compound	symmetry	system	theory	E_vac − E_VBM [eV]
BiSe2	C2/m	sheet, 3 layers	TASK	4.96